Calculated properties

When orthorhombic InCd2Ba6 (space group Fmmm) is calculated with r2SCAN, the formation energy is -0.32 eV/atom.
We ran r2SCAN+rVV10 on La4GaAsSe2 (space group P2/m) and found that its formation energy is -1.75 eV/atom.